DFT results

rhombohedral Cu1 O1 Sc3 (space group R-3c) was studied in r²SCAN+rVV10, where its asymmetry parameter of the electric field gradient at the scandium site equals 0.53 and its absolute value of C_Q for ⁴⁵Sc equals 3.05 MHz.